Simulation summary

Ga4Cu3PdY2 (C222, orthorhombic)
functional: r2SCAN+D3(BJ)-ATM+SOC
electronic DOS in a window of about ±0.4 eV centered on the Fermi energy: 0.462 states/eV per atom

Ca2HfZr3Ir4 (C222)
functional: HSE
electronic DOS in a window of about ±0.4 eV centered on the Fermi energy: 0.516 states/eV per atom

AlCo2RuC (P4/mmm, tetragonal), germanium substitutional on carbon (Ge_{C}), 16.7% Ge
functional: r²SCAN
electronic DOS in a window of about ±0.4 eV centered on the Fermi energy: 0.481 states/eV per atom
spin polarization near EF: -19.02 %
net magnetic moment of the simulation cell (spin only): 9.594 Bohr magnetons
largest local spin magnetic moment μ_spin: 1.272 Bohr magnetons

TaSi3Ge4 (P-43m)
functional: SCAN
electronic DOS in a window of about ±0.4 eV centered on the Fermi energy: 0.476 states/eV per atom

MnIn2S2Se2 (Cm), Bi substituting for Mn, 1 in 4
functional: HSE
electronic DOS in a window of about ±0.4 eV centered on the Fermi energy: 0.141 states/eV per atom
spin polarization near EF: -2.94 %
net magnetic moment of the simulation cell (spin only): 4.95 Bohr magnetons
largest local spin magnetic moment μ_spin: 4.441 Bohr magnetons

ZrY5N6 (C2/m, monoclinic), carbon substitutional on nitrogen (C_{N}) (site 1 of 2), 1 in 18
functional: HSE
electronic DOS in a window of about ±0.4 eV centered on the Fermi energy: 0.091 states/eV per atom

TaNb3Pd8 (Immm)
functional: MS-B86bl
electronic DOS in a window of about ±0.4 eV centered on the Fermi energy: 0.565 states/eV per atom

Ca2Ir3AuGe4 (P-4m2), neutral Ge vacancy (site 2 of 3), 40-atom cell
functional: LDA
electronic DOS in a window of about ±0.4 eV centered on the Fermi energy: 0.567 states/eV per atom

rock-salt TaC (Fm-3m), Al substituting for Ta, 6.25% Al
functional: HSE
electronic DOS in a window of about ±0.4 eV centered on the Fermi energy: 0.276 states/eV per atom

Fe3MnN4 (I-42m, tetragonal), neutral antisite manganese on the iron sublattice (Mn_{Fe}) (site 2 of 2), 32-atom cell
functional: GGA-PBEsol
electronic DOS in a window of about ±0.4 eV centered on the Fermi energy: 0.801 states/eV per atom
spin polarization near EF: -3.16 %
net magnetic moment of the simulation cell (spin only): 1.753 Bohr magnetons
largest local spin magnetic moment μ_spin: 0.705 Bohr magnetons

In5NiMg (P4/mmm, tetragonal)
functional: GGA-PBEsol
electronic DOS in a window of about ±0.4 eV centered on the Fermi energy: 0.435 states/eV per atom

ZnNiRhTa (I-4m2, tetragonal), tungsten substitutional on tantalum (W_{Ta}), 1 in 8
functional: HISS
remark: doubtful: the average over energy may be far from the value at the Fermi level itself, and can even change the other way
electronic DOS in a window of about ±0.4 eV centered on the Fermi energy: 0.251 states/eV per atom

Y3Mg5 (Cmmm, orthorhombic), lithium substitutional on magnesium (Li_{Mg}) (site 3 of 3), 1 in 20
functional: SG4
electronic DOS in a window of about ±0.4 eV centered on the Fermi energy: 0.868 states/eV per atom

CuAl2-type NiTa2, sodium substitutional on tantalum (Na_{Ta}), 1 in 16
functional: r²SCAN
electronic DOS in a window of about ±0.4 eV centered on the Fermi energy: 0.857 states/eV per atom

TiZrN (Pmmn, orthorhombic)
functional: HSE
electronic DOS in a window of about ±0.4 eV centered on the Fermi energy: 0.508 states/eV per atom

GaRu4Y5 (P4/mmm, tetragonal), neutral missing yttrium atom (v_{Y}) (13-fold site), 40-atom cell
functional: HSE
electronic DOS in a window of about ±0.4 eV centered on the Fermi energy: 0.488 states/eV per atom

TiIrCoAl (F-43m), Fe substituting for Ir, 1 in 8
functional: r2SCAN+rVV10
electronic DOS in a window of about ±0.4 eV centered on the Fermi energy: 0.297 states/eV per atom
net magnetic moment of the simulation cell (spin only): 7.001 Bohr magnetons
largest local spin magnetic moment μ_spin: 1.222 Bohr magnetons

Zr6RuBi2 (P31m)
functional: HSEsol
electronic DOS in a window of about ±0.4 eV centered on the Fermi energy: 0.691 states/eV per atom

NiRu2Mo3 (P-6m2, hexagonal)
functional: r²SCAN
electronic DOS in a window of about ±0.4 eV centered on the Fermi energy: 0.855 states/eV per atom

ZrSiP2 (Pm, monoclinic), tin substitutional on silicon (Sn_{Si}), 25% Sn
functional: r²SCAN
electronic DOS in a window of about ±0.4 eV centered on the Fermi energy: 0.071 states/eV per atom

CaPtP (P-6m2)
functional: vdW-DF3-opt2
electronic DOS in a window of about ±0.4 eV centered on the Fermi energy: 0.422 states/eV per atom

Mo2W2TaSi10 (I4/mmm, tetragonal), antimony substitutional on silicon (Sb_{Si}) (next to 1 Mo, 5 Si and 4 W), 2.5% Sb
functional: GGA-PBEsol
electronic DOS in a window of about ±0.4 eV centered on the Fermi energy: 0.177 states/eV per atom

AlMn (Pm-3m, cubic)
functional: r2SCAN+rVV10
electronic DOS in a window of about ±0.4 eV centered on the Fermi energy: 0.512 states/eV per atom
spin polarization near EF: -37.56 %
largest local spin magnetic moment μ_spin: 3.346 Bohr magnetons
expt.: AlMn (τ, P4/mmm): ordered moment = 1.94 μB (for Mn)

CuRh2Si (Fm-3m, cubic)
functional: r2SCAN+SOC
electronic DOS in a window of about ±0.4 eV centered on the Fermi energy: 0.423 states/eV per atom